Calculated properties

We ran PBE+D3(BJ) on NaCl-type tin arsenide (pressure: 4 GPa) and found that its volume is 22.3 Å³/atom. We ran vdW-DF-cx on D022 TiAl3 (space group I4/mmm) and found that its formation energy is -0.40 eV/atom. Experiment gives TiAl3 (I4/mmm) a formation enthalpy of -142.3 kJ/mol (γ). We ran r2SCAN+rVV10 on orthorhombic Ga₂B₂N₃As (space group Pmm2, #25) and found that its mean electron effective mass is 0.36 m_e. We ran DFT (PBE) on orthorhombic zirconia (space group Pca2₁, #29) (+0.75% uniaxial strain parallel to [001]) and found that its energy relative to the unstrained cell is 0.604 meV/atom and its uniaxial stress, positive in tension is 2.331 GPa. We ran PBE+SOC on trigonal Ge₂SbInTe₅ (space group P3m1, #156) (remark: doubtful: it includes the strain energy of another functional's geometry) and found that its formation energy is -0.15 eV/atom. When tetragonal ordered CdS₀.₅Te₀.₅ (space group P-4m2, #115) is calculated with PET-OMat-S (machine-learned potential), the volume is 31.0 Å³/atom. We ran DFT (PBEsol) on orthorhombic Nb₂Si₂CGe₃ (space group Amm2, #38) and found that its formation energy is 0.47 eV/atom. When tetragonal VTiLa₂O₆ (space group P4/mmm, #123) is calculated with MACE-MPA-0 (machine-learned potential), the volume is 12.4 Å³/atom. When Si5C3Ge2 (space group I-4m2) (+3.6% uniaxial strain along [001]) is calculated with DFT (LDA), the density of states within about 0.2 eV of the Fermi level is 0.246 states/eV per atom. When cubic IrPtSi (space group F-43m, #216) (keeping the PtNiSi lattice) is calculated with DFT (PBE), the density of states within about 0.2 eV of the Fermi level is 0.703 states/eV per atom and the mean Fermi velocity is 3.769 10⁵ m/s. We ran DFT (LDA) on trigonal Al₂Ga (space group P-3m1, #164) (-1.2% equibiaxial strain in (0001)) (remark: doubtful: the k-mesh, or the interpolation on it, may be too coarse) and found that its volume is 15.8 Å³/atom. When trigonal Cu₅Mn₂O₆ (space group P-31m, #162) is calculated with DFT (r2SCAN), the calculated gap between filled and empty bands at the mesh's k-points, which can be wider than the band gap (0 if under 0.1 eV) is 0.00 eV. We ran r2SCAN+D3(BJ) on monoclinic ReMoS₄ (space group Pm, #6) (+0.5% uniaxial strain parallel to [100]) and found that its lattice constant a is 5.551 Å, its lattice constant b is 3.145 Å, its lattice constant c is 6.374 Å, its density is 6.395 g/cm³, its mean distance to the nearest neighbour is 2.382 Å and its shortest distance from S to its first shell of neighbours is 2.364 Å. We ran MACE-MPA-0 (machine-learned potential) on rhombohedral NiRuSi₄ (space group R-3m, #166) (remark: without LO-TO splitting) and found that its highest zone-center phonon frequency is 343 cm-1. We ran PET-OMat-S (machine-learned potential) on hexagonal ordered Ta₀.₅Nb₀.₅C (space group P-6m2, #187) and found that its formation energy is -0.19 eV/atom. We ran MACE-MPA-0 (machine-learned potential) on triclinic InYSiGeO₇ (space group P1, #1) and found that its volume is 13.4 Å³/atom. When SnGe6Pb (space group Pm) (-2% biaxial strain in the (100) plane) is calculated with DFT (PBE) (remark: doubtful: the k-mesh, or the interpolation on it, may be too coarse), the density of states within about 0.2 eV of the Fermi level is 0.102 states/eV per atom. When monoclinic SnSTe (space group P2₁/m, #11) (+1% equibiaxial strain in (010)) is calculated with PBE+D3(BJ), the longest distance from Sn to its first shell of neighbours is 2.982 Å and the strain normal to the (010) plane is -0.857 %. We ran DFT (PBEsol) on trigonal ordered Ge₀.₂Si₀.₈C (space group P3m1, #156) and found that its mean electron effective mass is 0.34 m_e. We ran DFT (r2SCAN) on cubic calcium manganite (pressure: 2.5 GPa) and found that its net magnetic moment is 0.00 μB/atom. When cubic barium titanate (-3.6% uniaxial strain parallel to [110]) is calculated with DFT (r2SCAN), the density is 6.196 g/cm³, the mean distance to the nearest neighbour is 2.129 Å, the shortest distance from Ba to its first shell of neighbours is 2.723 Å, the longest distance from Ba to its first shell of neighbours is 2.840 Å and the mean transverse strain is 0.874 %. As measured, unstrained BaTiO3 (cubic, Pm-3m) has a density of 6.02 g/cm³. When orthorhombic CoRu₃ (space group Imm2, #44) (under uniaxial strain of +3% in the [010] direction, other dimensions fixed) is calculated with PBE+rVV10L, the density of states within about 0.2 eV of the Fermi level is 1.129 states/eV per atom, the mean Fermi velocity is 3.787 10⁵ m/s, the spin polarisation near the Fermi level is 3.12 %, the largest spin moment on one atom is 0.764 μB, the energy relative to the unstrained cell is 19.03 meV/atom and the uniaxial stress, positive in tension is 15.43 GPa. We ran DFT (PBE) on rhombohedral In₂Ni₃ (space group R-3m, #166) ([11-20]–[1-100] shear strain: +3.6%) and found that its density of states within about 0.2 eV of the Fermi level is 0.513 states/eV per atom, its energy relative to the unstrained cell is 3.164 meV/atom and its shear stress is 1.795 GPa. When rhombohedral AlBN₂ (space group R3m, #160) (+1% biaxial strain in (0001), no Poisson relaxation) is calculated with GW (G0W0@PBE), the calculated smallest direct gap is 5.522 eV. We ran DFT (PBEsol) on TaVO5 (space group Pmm2) and found that its density is 5.738 g/cm³, its mean distance to the nearest neighbour is 1.803 Å, its lattice constant a is 3.717 Å, its lattice constant b is 12.41 Å, its lattice constant c is 3.915 Å and its mean distance from the V site to its 6 nearest neighbours is 1.928 Å. We ran DFT (PBEsol) on monoclinic ordered Ta₀.₂₅Nb₀.₇₅Se₂ (space group P2/m, #10) (-1.5% uniaxial strain parallel to [100]) and found that its longest distance from Nb to its first shell of neighbours is 2.598 Å. When W2Mo2S7Se (space group P3m1) (+1% biaxial strain in the (0001) plane) is calculated with GFN1-xTB (tight binding) (remark: doubtful: it relaxed to a cell whose proportions differ from the given one's by over 8%), the hole mass (harmonic mean over directions) is 0.745 m_e, the energy relative to the unstrained cell is 2.267 meV/atom and the mean in-plane stress, positive in tension is 2.021 GPa. When Rb2PbSnBr6 (space group P4/mmm) is calculated with DFT (PBE), the volume is 41.9 Å³/atom. When tetragonal Ca₂SrF₆ (space group I4/mmm, #139) (-1% equibiaxial strain in (001)) is calculated with DFT (PBE) (remark: without LO-TO splitting), the highest zone-center phonon frequency is 397 cm-1. We ran PET-OMat-S (machine-learned potential) on monoclinic NiTiZr₂Si₄ (space group Pm, #6) and found that its volume is 15.6 Å³/atom. When hexagonal tantalum carbide (space group P6₃/mmc, #194) is calculated with DFT (r2SCAN), the formation energy is -0.58 eV/atom. Measurements on TaC (cubic, Fm-3m) find a formation enthalpy of -142.7 kJ/mol, or -0.7395 eV/atom (298 K). We ran DFT (PBEsol) on orthorhombic Zn₇SSe₆ (space group Imm2, #44) and found that its lattice constant a is 3.961 Å, its lattice constant b is 27.73 Å, its lattice constant c is 5.594 Å, its density is 5.209 g/cm³ and its mean distance to the nearest neighbour is 2.407 Å.